Computed values

In experiments on NbC (Fm-3m), the bulk modulus is 296 GPa. At the PBEsol level, B1 NbC shows a bulk modulus of 322 GPa.